Q: What does r²SCAN give for C on O's site in monoclinic ZrO2 (P21/c) (on the O site with 4 Zr neighbours at a mean 2.21 Å, net spin 0 μB at charge 0 and 1 μB at charge -1, in a metastable form at charge 0) (remark: one charge is never the lowest (negative U); a lower electronic state was found; one vibration describes it poorly; such values missed their lab check)?
A: The Huang–Rhys factor in charge state 0, starting from the geometry of charge state -1 is 26, the effective phonon energy at charge 0, 0/-1 configuration coordinate is 43 meV and the effective phonon energy at charge -1, 0/-1 configuration coordinate is 38 meV.

Task: estimate the HISS result for P on O's site in β-Ga2O3 (C2/m) (on the O site with 3 Ga neighbours at a mean 1.91 Å, net spin 0 μB at charge +3 and 1 μB at charge +2, in a metastable form at charge +3) (remark: it has rearranged away from the named sites; one charge is never the lowest (negative U); one vibration describes it poorly; such values missed their lab check).
Answer: Huang–Rhys factor in charge state +3, starting from the geometry of charge state +2 38, effective phonon energy at charge +3, +3/+2 configuration coordinate 70 meV and effective phonon energy at charge +2, +3/+2 configuration coordinate 37 meV